{"compound": "Li2HfMoO6 (lithium hafnium molybdenum oxide)", "space_group": "R-3", "method": "LDA", "density ρ [g/cm3]": 6.181, "mean nearest-neighbor separation [Å]": 1.926, "lattice parameter a [Å]": 5.052, "unit-cell parameter c [Å]": 14.01, "average Hf-site bond length (6 nearest neighbors) [Å]": 2.050}
{"compound": "MgF2", "space_group": "P-3m1", "measured": "MgF2 (sellaite, P42/mnm): density 3.1 g/cm³", "method": "PBE+D3(BJ)", "density ρ [g/cm3]": 2.835, "mean nearest-neighbor separation [Å]": 2.020, "lattice parameter a [Å]": 3.097, "average F-site bond length (3 nearest neighbors) [Å]": 2.020}
{"compound": "KVO2S", "space_group": "P4mm", "method": "GGA-PBE", "density ρ [g/cm3]": 2.972, "mean nearest-neighbor separation [Å]": 2.096, "lattice parameter a [Å]": 3.662, "unit-cell parameter c [Å]": 6.420, "average V-site bond length (5 nearest neighbors) [Å]": 1.922}
{"compound": "CaCdZn6S8 (calcium cadmium zinc sulfide)", "space_group": "P-42m", "method": "GGA-PBE", "density ρ [g/cm3]": 3.760, "mean nearest-neighbor separation [Å]": 2.408, "lattice parameter a [Å]": 5.612, "unit-cell parameter c [Å]": 11.24, "average Ca-site bond length (4 nearest neighbors) [Å]": 2.651}
{"compound": "Fe3Pd", "space_group": "P-6m2", "method": "GGA-PBE", "density ρ [g/cm3]": 8.727, "mean nearest-neighbor separation [Å]": 2.607, "lattice parameter a [Å]": 2.641, "unit-cell parameter c [Å]": 8.627, "average Fe-site bond length (12 nearest neighbors) [Å]": 2.634}
{"compound": "GeTi3O8", "space_group": "C2", "method": "GGA-PBEsol", "density ρ [g/cm3]": 2.036, "mean nearest-neighbor separation [Å]": 1.776, "lattice parameter a [Å]": 8.249, "unit-cell parameter b [Å]": 8.250, "unit-cell parameter c [Å]": 8.250, "β (conventional cell) [deg]": 90.01}
{"compound": "ScAsSe2Te", "space_group": "R3m", "method": "PBE+D3(BJ)", "density ρ [g/cm3]": 5.605, "mean nearest-neighbor separation [Å]": 2.713, "lattice parameter a [Å]": 3.873, "unit-cell parameter c [Å]": 27.73, "average As-site bond length (6 nearest neighbors) [Å]": 2.840}
{"compound": "NaCl-type LaP", "measured": "density 5.22 g/cm³, a = 6.02 Å (cubic)", "method": "GGA-PBEsol", "density ρ [g/cm3]": 5.272, "mean nearest-neighbor separation [Å]": 2.991, "lattice parameter a [Å]": 5.982, "average P-site bond length (6 nearest neighbors) [Å]": 2.991}
{"compound": "In2NP", "space_group": "P-3m1", "method": "r²SCAN", "density ρ [g/cm3]": 6.794, "mean nearest-neighbor separation [Å]": 2.498, "lattice parameter a [Å]": 3.436, "unit-cell parameter c [Å]": 6.565, "average In-site bond length (3 nearest neighbors) [Å]": 2.413}
{"compound": "AgInNCl", "space_group": "R3m", "method": "PBE+D3(BJ)", "density ρ [g/cm3]": 6.510, "mean nearest-neighbor separation [Å]": 2.439, "lattice parameter a [Å]": 3.516, "unit-cell parameter c [Å]": 19.45, "average Ag-site bond length (3 nearest neighbors) [Å]": 2.662}
{"compound": "ZnGa2", "space_group": "P4/mmm", "method": "GGA-PBE", "density ρ [g/cm3]": 6.197, "mean nearest-neighbor separation [Å]": 2.656, "lattice parameter a [Å]": 2.960, "unit-cell parameter c [Å]": 6.265, "average Zn-site bond length (12 nearest neighbors) [Å]": 2.843}
{"compound": "CdIn2Se4 (cadmium indium selenide)", "space_group": "C2", "measured": "CdIn2Se4 (P-42m): density 5.54 g/cm³ (direct experimental density, not x-ray)", "method": "GGA-PBE", "density ρ [g/cm3]": 5.131, "mean nearest-neighbor separation [Å]": 2.647}